First-principles data

Formula	Space group	Functional	Theoretical bandgap [eV]
S3 Se1 W2	Pm, monoclinic	PBE+D3(BJ)	0.89